Calculated properties

## InGaZnO₄ in the amorphous state, O atom (bonded to 1 Ga and 2 Zn at 1.87 to 2.05 Å), quenched structure 4, no defects
DFT (r2SCAN) results
remark: such values missed their lab check; a learned potential made the glass
nuclear quadrupole coupling constant C_Q of ¹⁷O: 3.28 MHz
electric field gradient asymmetry parameter: 0.62